{"compound": "Sn2Cu3Ag3", "space_group": "Pmm2", "system": "biaxial ε∥ = -1%, (001) plane", "method": "DFT-PBEsol", "longest center-to-vertex distance in the Cu coordination polyhedron [angstrom]": 3.024, "out-of-plane strain ε⊥ for the (001) orientation [%]": 1.565}
{"compound": "TaCoCu", "space_group": "Cmcm", "method": "DFT-PBEsol", "longest center-to-vertex distance in the Cu coordination polyhedron [angstrom]": 2.403}